First-principles data

| compound | space group | functional | ⟨q_Bader⟩(P) [e] | ⟨q_Bader⟩(Te) [e] | ⟨q_Bader⟩(S) [e] |
|---|---|---|---|---|---|
| P2S6Te | R3 | r²SCAN+rVV10 | 1.35 | 1.25 | -0.66 |